Simulation summary

Pt5InBi in P4/mmm, neutral Pt on the Bi site (PtBi), 28 atoms per supercell by DFT-HSE06 → average DOS within approximately ±0.4 eV of the Fermi level 0.456 states/eV per atom
CoNbGe2 in P4/nmm by DFT-HSE06 → average DOS within approximately ±0.4 eV of the Fermi level 0.356 states/eV per atom